With DFT-r2SCAN, we obtain for Ca₁₀Hg₅In (space group No. 67) (large pair separation) a shortest distance between the two In atoms of 6.422 Å.
Calculations on AgInSe₃Sn (space group No. 63) with PET-MAD-S 1.6+D3(BJ) (machine-learned potential) yield a shear modulus (Hill average) of 19.76 GPa, a Young's modulus (Hill average) of 50.78 GPa, a Poisson's ratio (Hill average) of 0.285, a longitudinal speed of sound in a polycrystal of 3.180 km/s, a transverse speed of sound in a polycrystal of 1.744 km/s and an elastic Debye temperature of 199.0 K.
With BEEF-vdW, we obtain for a (110)-oriented surface of HfZnZr₄ (space group No. 123) (d_slab = 4.4 Å) a computed band gap of 0.00 eV.
Calculations on CSi₂Sn (space group No. 42) with DFT-PBEsol yield a formation energy of 0.40 eV per atom.
Calculations on Al2S3 (space group Cmc21) with r2SCAN+D3(BJ) yield a mean electron effective mass of 0.56 electron masses.
Calculations on Mn₅Nb₄V (space group No. 123) with AM05 (remark: doubtful: it includes the strain energy of another functional's geometry) yield a formation energy of -0.15 eV per atom.
With DFT-r2SCAN, we obtain for a neutral Zn vacancy defect (13-fold site) in BaLa₂Zn₃ (space group No. 123) (24-atom simulation cell) a mean outward shift of the defect site's first shell of neighbours of 0.009 Å and a largest shift of a host atom of 0.199 Å.
Calculations on a (010)-oriented surface of Al₂In₃N₂P₃ (space group No. 44) (d_slab = 7.7 Å) with DFT-r2SCAN yield a computed band gap of 0.69 eV.
Calculations on a (100)-oriented surface of Cd₂MgS₂Se (space group No. 44) (d_slab = 10.4 Å) with r2SCAN+SOC yield an ionization potential of 6.28 eV.
With DFT-HSE06, we obtain for a neutral Ta vacancy defect (site 1 of 2) in MoSe₄Ta₂Te₂ (space group No. 156) (36-atom simulation cell) (remark: doubtful: the cells may differ in a second way, such as a distortion that only some of them made, so their differences needn't come from the stated change) a density of states within about 0.4 eV of the Fermi level of 0.408 states/eV per atom.
With DFT-r2SCAN, we obtain for a neutral S vacancy defect (next to 2 Mn and 1 Ti) in a sheet of Mn₂S₆Ti (27-atom simulation cell) a height between the outermost atoms of 2.917 Å, a mean outward shift of the defect site's first shell of neighbours of 0.200 Å and a largest shift of a host atom of 0.326 Å.
With DFT-PBEsol, we obtain for a (100)-oriented surface of Fe₃MnNi₃Pt (space group No. 44) (d_slab = 8.9 Å) a density of states within about 0.2 eV of the Fermi level of 1.041 states/eV per atom, a spin polarisation near the Fermi level of -35.21 % and a largest spin moment on one atom of 3.868 μB.
With DFT (LDA), we obtain for a (110)-oriented surface of AlInZr₂ (space group No. 123) (d_slab = 4.3 Å) a density of states within about 0.2 eV of the Fermi level of 1.891 states/eV per atom.
With PET-OMat-S (machine-learned potential), we obtain for GeNiZr (space group No. 129) a formation energy of -0.74 eV per atom.
With DFT-HSE06, we obtain for substitutional Hg on the Tl site in F₃PdTl (space group No. 221) (1 out of 8) (remark: doubtful) a substitution energy of 2.21 eV.
With DFT-PBEsol, we obtain for Ga₂OSc₆ (space group No. 225) a Poisson's ratio (Hill average) of 0.264, a longitudinal speed of sound in a polycrystal of 5.904 km/s, a transverse speed of sound in a polycrystal of 3.341 km/s and an elastic Debye temperature of 422.0 K.